Calculated properties

According to DFT-r2SCAN, Zr₂Au₂Ga₃ (Cmcm) has a colour parameter L* of 81, a CIELAB red-green coordinate a* of -1, a CIELAB yellow-blue coordinate b* of 1 and a C* of 1.